WIrO4 [Cmmm, orthorhombic]
functional: PBEsol
remark: without LO-TO splitting
top zone-centre optical mode: 753 cm⁻¹

InSb, (110) film, about 9 Å thick
functional: HSE06
ionization energy: 4.95 eV

SnBiInTe4 [R3m, rhombohedral], freestanding sheet, 1-layer
functional: optB86b-vdW
remark: doubtful
CBM depth below vacuum: 4.67 eV

(110) B2 rubidium bromide surface, slab thickness = 17.3 Å
functional: PBE0@PBE
calculated smallest valence-to-conduction band gap at the same k-point: 5.633 eV
experimental value: bulk RbBr (rocksalt, Fm-3m): band gap = 7.4 eV